Simulation summary

According to r²SCAN, a Zn atom (bonded to 4 O; 3.96 Å from the defect) at an O vacancy holding one H (charge -1; as H on metal; the missing O was bonded to 1 In and 3 Zn; nearest metals Zn at 1.5 Å, Zn at 1.8 Å, In at 2.0 Å, Zn at 2.5 Å and Zn at 3.1 Å) in amorphous indium zinc oxide with an atomic In:Zn ratio of 1:3 (remark: such values missed their lab check; a learned potential made the glass; it may ionize in a larger cell; metals trap two of the electrons, and in HSE06 such forms are almost never as stable as charge +1; the sign means little, as η is near 1) has a quadrupole coupling C_Q of ⁶⁷Zn of 12.3 MHz and a field-gradient asymmetry η of 0.97. According to DD-PBE0, interstitial oxygen in amorphous indium zinc oxide (In:Zn = 1:2) (at a site where it rests at charge 0 as a peroxide ion, with O bonded to In at 2.18 Å, In at 2.23 Å, In at 2.32 Å, and O bonded to Zn at 2.02 Å, Zn at 2.05 Å, Zn at 2.27 Å, Fermi level at the conduction band minimum, against ½O2) (remark: a learned potential made the glass; not checked against measurements, and a related check on crystals missed; one site in one model; includes a lasting rearrangement of the glass) has a formation energy (charge 0) of 0.72 eV. According to rev-vdW-DF2//r2SCAN+rVV10, the reaction Si-H* + GeCl4 → Si-GeCl3* + HCl on Si(100)-(2×1) with two H per dimer, one on each dimer atom (slab cell with a surface area of 1.18 nm²) (remark: not checked against measurements; other bonds change too) has a reaction energy (from the separated reactants to the adsorbed products) of -0.50 eV, a reaction energy (from the separated reactants to the separated products) of -0.35 eV and a desorption energy of the gaseous product of 0.15 eV. At the r2SCAN-D4/SMD//B3LYP-D4 level, water attack on a Si(OH)₃-CH₂SiH₃ cluster representing SiC or SiCO with Si–C bond rupture in aqueous medium (extra explicit H2O: 2, medium: pure water, mechanism: direct with no adduct) (remark: this method missed its lab check) shows a Gibbs energy of the reactant complex relative to the separated reactants (25 °C) of 6.6 kJ/mol, a Gibbs energy of the transition state relative to the separated reactants (Si-O forms, Si-C breaks and H transfer, 25 °C) of 172.3 kJ/mol and a Gibbs energy of the product complex relative to the separated reactants (25 °C) of -76.8 kJ/mol. At the r²SCAN level, Rh on Ga's site in InGaZnO4 in P2/m (with its cations ordered, in its lowest form at each charge) (remark: the supercell may bias an open shell's anisotropy; not checked against measurements) shows a lowest principal value of the elastic dipole (positive if it expands the crystal) (charge +1, Fermi level at the valence band top) of 3.1 eV, a middle principal value of the elastic dipole (positive if it expands the crystal) (charge +1, Fermi level at the valence band top) of 7.0 eV and a highest principal value of the elastic dipole (positive if it expands the crystal) (charge +1, Fermi level at the valence band top) of 7.6 eV. At the scalar-relativistic CCSD(T) level, the isolated neutral Ru–Sn diatomic system (most stable electronic state found within the spin-unrestricted approach) (remark: unlike r2SCAN's) shows a net number of unpaired spins (1 Å apart) of 0.00, a net number of unpaired spins (1.1 Å apart) of 0.00, a net number of unpaired spins (1.2 Å apart) of 0.00 and a net number of unpaired spins (1.5 Å apart) of 2. According to r2SCAN+rVV10, CH₂ on unpassivated TiN(100) (molecularly adsorbed at 0.86 per nm²) has a net Bader charge on the adsorbate of -0.14 e, a work function change on adsorption of 0.07 eV and a magnitude of the adsorbate's Hirshfeld spin moment of 0.00 μB. According to harmonic transition-state theory on RPBE//rev-vdW-DF2, the reaction Cu(P(CH3)3)(Cp)* + H* → Cu(P(CH3)3)* + CpH* on Al-terminated θ-CuAl2(001) (remark: only an estimate, as no saddle converged) has a log10 of the forward rate constant in s⁻¹ (200 °C, per site at unit coverages) of 8.1, a log10 of the forward rate constant in s⁻¹ (300 °C, per site at unit coverages) of 8.7, a log10 of the forward rate constant in s⁻¹ (400 °C, per site at unit coverages) of 9.1 and a log10 of the backward rate constant in s⁻¹ (300 °C, per site at unit coverages) of -0.6. According to optB88-vdW//rev-vdW-DF2, the reaction Sc(Cp)* → Sc(cyclo[CCHCHCHCH])* + H* on Al/Sc-terminated Al3Sc(111) (remark: the same calculation in rev-vdW-DF2 missed its lab check) has an activation barrier from the adsorbed reactant of 1.18 eV. At the harmonic transition-state theory on optB88-vdW//rev-vdW-DF2 level, the reaction N2* → 2 N* on Mo(321) (remark: the same calculation in rev-vdW-DF2 missed its lab check on barriers) shows a log10 of the forward rate constant in s⁻¹ (200 °C) of 11.1, a log10 of the forward rate constant in s⁻¹ (300 °C) of 11.5, a log10 of the forward rate constant in s⁻¹ (400 °C) of 11.7, a log10 of the backward rate constant in s⁻¹ (300 °C, per site at unit coverages) of -2.3 and a log10 of the reaction probability per collision from the gas (300 °C) of 0.0. According to rev-vdW-DF2, solid Ti(C12H20N)(C7H7) (C12H20N has SMILES CC(C)(C)c1ccc(C(C)(C)C)[n-]1, C7H7 has SMILES C1=CC=C[CH-]C=C1) (molecular crystal, space group P21/c, 4 formula units per primitive cell, hypothetical packing copied from the Zr analogue) (remark: this method missed its lab check on differences between like compounds; this functional's sublimation energies depend on the pseudopotentials) has a static sublimation energy (no vibrations) of 119.9 kJ/mol, a sublimation enthalpy at 298 K (estimated as the static energy minus 2RT) of 115.0 kJ/mol, an energy to separate the crystal into unrelaxed molecules of 121.4 kJ/mol and an energy change of a free molecule on relaxing from its shape in the crystal of -1.4 kJ/mol. At the RPBE//r2SCAN+rVV10 level, the removal of one surface atom as Cu(g) on initially clean Cu(110) after adsorption of 11.2 S atoms per nm² (A = 0.72 nm² per surface cell) (remark: not checked against measurements; a rebuilt layer, which a real surface needn't reach; an upper bound) shows a removal energy (at the easiest site found, with any ligands taken from the surface) of 3.13 eV. At the RPBE ΔSCF on r2SCAN+rVV10 geometries level, a C atom (in C10H9Ru; bonded to H, 2 C and Ru; one of 7 alike) of the adsorbed product of the step RuCp2 → C10H9Ru* + H* (RuCp2 dissociates at a C-H bond of a ring) on bare Ru(0001) (coverage 0.99 per nm²) (remark: not checked against measurements; the product may have lower forms; the hole is probably overscreened in this small cell; a charge-transfer final state, so the main line may lie higher) shows a core-level C 1s binding-energy shift (relative to C bonded to H, 2 C and Ru in gaseous RuCp2, after adding the adsorbate-free surface's work function) of -0.26 eV. According to r2SCAN+rVV10, the etch step *PtBr + *Br → PtBr2(g) (the Pt is an adatom, and takes Br from the terrace) on Pt(111) with 3.7 Br per nm² on its terrace (1.07 nm² cell) (remark: not checked against measurements; its electronic state is in doubt; other bonds change too; the open-shell product is less sure; the saddle may be that of another motion) has an overall barrier (largest rise from any state to a later one, desorption included) of 3.75 eV. According to RPBE ΔSCF on r2SCAN+rVV10 geometries, a surface Ti atom (bonded to 8 Si, and to F of the adsorbate; 0.1 Å above the adsorbate-free surface's top heavy atom) beside reacted WF6 (split into F4W (on Si and Ti), F (on Si and Ti) and F (on Ti)) on bare C54-TiSi2(001) (coverage 0.64 per nm²) (remark: its lab check passed, but had no case like this; the thin slab distorts; the surface is metastable, as it has a lower form; other products may be lower) has a core-level Ti 2p3/2 binding-energy shift (relative to the substrate's own line) of 0.74 eV. At the scalar-relativistic r2SCAN level, an isolated pair of neutral C and Mg atoms (lowest electronic state found, spin-unrestricted) shows an expectation value of S² (0.07 Å apart) of 0.00, an expectation value of S² (0.1 Å apart) of 0.00, an expectation value of S² (0.125 Å apart) of 0.00, an expectation value of S² (0.15 Å apart) of 0.00, an expectation value of S² (0.2 Å apart) of 0.00 and an expectation value of S² (0.25 Å apart) of 2.01. According to DD-RSH-CAM, a Tiᵢ center in GaP has a distance from the Ti atom to its nearest neighbour, P (charge +3) of 2.38 Å, a distance from the Ti atom to its nearest neighbour, Ga (charge +2) of 2.58 Å, a distance from the Ti atom to its nearest neighbour, Ga (charge +1) of 2.55 Å and a distance from the Ti atom to its nearest neighbour, Ga (charge 0) of 2.50 Å. At the r2SCAN+rVV10 level, a C atom (bonded to 3 H and C) of gaseous N,N'-dimethylacetamidine (HMe-amd) (one molecule in free space) shows a bond length C-H of 1.09 Å and a bond length C-C of 1.50 Å. According to RPBE//r2SCAN+rVV10, the reaction H(g) → H(surface) on initially clean Al(100) after adsorption of 25.1 H atoms per nm² (A = 1.27 nm² per surface cell) (remark: r2SCAN+rVV10 missed its lab check; a rebuilt layer, which a real surface needn't reach) has a mean reaction energy (from zero up to this coverage) of -2.13 eV. At the transition-state theory on rev-vdW-DF2//r2SCAN+rVV10 level, the reaction O-[C5H13O2Si]* + MoCl5 → O-MoCl4* + [C5H13O2Si]Cl at a full inhibitor layer of trimethoxy(propyl)silane (bound by Si(nPr)(OMe)3 + H* → SiC5H13O2* + CH4O; 2.8 per nm²), less one molecule per cell, on non-crystalline SiO₂ with 4.1 surface OH groups per square nanometer (cell footprint 1.45 nm², gas pressure set to 10 Pa) (remark: not checked against measurements; one patch of a glass that a learned potential made; the slab has a lower form; with estimated vibrations) shows a log10 of the rate constant of the reaction from the adsorbed state in s⁻¹ (400 °C) of -4.8. According to PBEsol ΔSCF on r2SCAN geometries, the C_N–Ti_Si pair in beta-Si₃N₄ (charge -1, on the N site with 3 Si at 1.73 to 1.74 Å, atom: Ti with 1 C at 1.86 Å and 3 N at 1.91 Å, part of the defect) (remark: such values missed their lab check, which had only other elements) has a core-level Ti 2p binding-energy shift (relative to Ti on Si's site at charge 0) of -1.63 eV. At the ωB97X-D3(BJ) level, the gas-phase reaction SiCl(CH3)3 + cyclo[CH2SiH2CH2SiH2] → Si(CH3)3(CH2SiH2CH2SiH2Cl) (second reactant: a molecular model of a carbosilane ring of two Si; surface modeled: a low-k organosilicate) shows a reaction entropy at 298 K and 1 bar of -155.4 J/(mol K) and a zero-point contribution to the reaction enthalpy of 7.8 kJ/mol. At the HSE level, wurtzite AlN with 12.5% Mg and 12.5% Ti on the cation sublattice (fully relaxed Al₃₆Mg₆Ti₆N₄₈ supercell, one special quasi-random structure) (remark: not checked against measurements) shows a lattice constant a of 3.170 Å and a lattice constant c of 4.981 Å. According to GGA-PBEsol, Ruddlesden-Popper Ba2TiO4 ((001) film at 0% biaxial strain, space group Fmm2, the ideal Ruddlesden-Popper cell's axes a ≤ b) (remark: the same calculation in r2SCAN+rVV10 missed its lab check; functionals disagree on whether it's polar; the cell is polar, so this may be a frozen ferroelectric's response; r2SCAN+rVV10 missed a lab check of how strain shifts anatase's soft mode) has a soft-mode frequency along a of 92 cm-1, a soft-mode frequency along b of 92 cm-1, a soft-mode frequency along c of 183 cm-1, a soft-mode share of the ionic permittivity along a of 0.62, a soft-mode share of the ionic permittivity along b of 0.62 and a soft-mode share of the ionic permittivity along c of 0.51.